DFT results

Cr3Si-type Nb3Sb by PBEsol => formation energy per atom -0.34 eV per atom